| Crystal | Space group | System | Method | Remark | Result |
|---|---|---|---|---|---|
| Y8C3NS4 | R-3m, rhombohedral | neutral missing C atom, 32-atom supercell | HSE12 | - | density of states N(E) averaged over approximately EF ± 0.4 eV 0.211 states/eV per atom |
| Y2Ni2Ga | Immm | (010) surface, 5.3 Å film | HSE06 | doubtful: it includes the strain energy of another functional's geometry | E_surf 1.39 J m⁻² |
| NbWSi3C5 | P3m1 | neutral C vacancy (site 3 of 5), 40-atom cell, from the pure elements | PBEsol | - | formation energy E_f 2.91 eV |
| TaNb2Ge6 | C222, orthorhombic | - | r2SCAN | - | density of states N(E) averaged over approximately EF ± 0.4 eV 0.319 states/eV per atom; isotropic shear modulus μ (Hill approximation) 117.3 GPa; Hill-averaged Young's modulus 282.2 GPa; Poisson's ratio (Voigt–Reuss–Hill average) 0.203; aggregate compressional wave velocity VP 5.851 km s⁻¹; transverse sound velocity vt of the polycrystalline aggregate 3.574 km s⁻¹ |